DFT results

Sn3Si7 [I-4m2] was studied in r²SCAN, where its lowest optical phonon at the zone centre (negative if imaginary) equals 38.49 cm⁻¹. Within PBEsol, orthorhombic B2Fe2In [No. 65] (remark: not the ground state) is found to have a lowest optical phonon at the zone centre (negative if imaginary) of 95.38 cm⁻¹.